First-principles data

crystal	symmetry	system	method	remark	result
α-Al2O3	-	molybdenum interstitial, μ_tot(q = +5) = 1 μB, μ_tot(q = +4) = 2 μB	DFT-HSE06	the same atoms are lower as another defect; an unsure charge correction	(+5/+4) charge transition level above the VBM 0.51 eV; (+5/+4) charge transition level below the CBM 7.60 eV
Ga3AlP4	P-43m	O on P's site, an ordered alloy	DD-RSH-CAM	a charge may not be stable; this method missed its lab check	(+1/0) charge transition level above the VBM 1.52 eV; donor ionization energy (+1/0) 0.86 eV; acceptor ionization energy (0/−1) 1.54 eV; (0/−1) charge transition level below the CBM 0.84 eV
adsorbed N atom (N_ad) on free-standing monolayer 1T-SnSe2	-	-	DFT-HSE06	the same atoms are lower as another defect; such values missed their lab check	(+1/0) charge transition level above the VBM 0.50 eV; donor ionization energy (+1/0) 1.02 eV; charge-state transition energy E(+1/0) on the absolute vacuum scale -6.08 eV
In4AsP3	No. 215	argon interstitial, alloy with ordered site occupancies	DD-RSH-CAM	the carriers may be the host's own; a lower state may be missing; this method missed its lab check	(+2/0) charge transition level above the VBM 0.31 eV; (+2/0) charge transition level below the CBM 0.87 eV
rhombohedral BaTiO3	-	manganese dopant on a barium site	DD-RSH-CAM	less sure for a partly filled d or f shell; this method missed its lab check	(+1/0) charge transition level above the VBM 2.46 eV; donor ionization energy (+1/0) 2.73 eV; acceptor ionization energy (0/−1) 4.05 eV; (0/−1) charge transition level below the CBM 1.15 eV
Si2CN4	Aea2	interstitial Cu	r²SCAN with HSE06 band edges	a lower state may be missing; less sure for a partly filled d or f shell; an unsure finite-size correction; the carriers may be the host's own; a charge may not be stable; the host's gap may be too narrow	(−2/−3) charge transition level above the VBM 4.83 eV; (−2/−3) charge transition level below the CBM 0.94 eV
hafnon (HfSiO4)	-	lanthanum–nitrogen complex (La_{Hf}–N_{O}), most stable geometry for each charge state	DFT-HSE06	the pair may not be bound; not checked against measurements	acceptor ionization energy (0/−1) 2.08 eV; linear pressure coefficient of ε(0/-1) − E_VBM 0 meV/GPa; pressure coefficient of the (0/-1) transition level relative to the conduction band, as depth below the CBM 24 meV/GPa
wurtzite GaN	No. 186	iron–vacancy complex (Fe_{Ga}–Va_{N}), net magnetization 5 μB (q = +3), 4 μB (q = +2), metastable geometry for q = +2	DFT-r2SCAN	one charge would lose its carrier to a band; this method missed its lab check	(+3/+2) charge transition level above the VBM -0.35 eV; (+3/+2) charge transition level below the CBM 2.71 eV
m-ZrO2	-	fluorine–gallium complex (F_{O}–Ga_{Zr}), most stable geometry for each charge state	DD-r²SCAN	not checked against measurements	(0/−2) charge transition level above the VBM 5.61 eV; linear pressure coefficient of ε(0/-2) − E_VBM 51 meV/GPa; pressure coefficient of the (0/-2) transition level relative to the conduction band, as depth below the CBM -49 meV/GPa
free-standing 2H-MoS2 monolayer with Sc at the S site	-	-	dielectric-dependent range-separated hybrid r²SCAN	such values missed their lab check	(+1/0) charge transition level above the VBM 0.83 eV; donor ionization energy (+1/0) 1.92 eV; charge-state transition energy E(+1/0) on the absolute vacuum scale -5.82 eV; acceptor ionization energy (0/−1) 1.98 eV; (0/−1) charge transition level below the CBM 0.78 eV; charge-state transition energy E(0/-1) on the absolute vacuum scale -4.68 eV
MgZn3Se4	No. 215	arsenic dopant on a zinc site, alloy with ordered site occupancies	DD-RSH-CAM	-	(+2/+1) charge transition level above the VBM 0.65 eV; (+2/+1) charge transition level below the CBM 2.72 eV; (+1/0) charge transition level above the VBM 2.14 eV; donor ionization energy (+1/0) 1.23 eV; acceptor ionization energy (0/−1) 2.75 eV; (0/−1) charge transition level below the CBM 0.63 eV
adsorbed F atom on an isolated WS2 monolayer (2H polytype) with both in-plane lattice constants expanded by 2%	-	-	DFT-HSE06	such values missed their lab check	(+1/0) charge transition level above the VBM 0.62 eV; donor ionization energy (+1/0) 1.25 eV; charge-state transition energy E(+1/0) on the absolute vacuum scale -5.40 eV; acceptor ionization energy (0/−1) 1.19 eV; (0/−1) charge transition level below the CBM 0.69 eV; charge-state transition energy E(0/-1) on the absolute vacuum scale -4.84 eV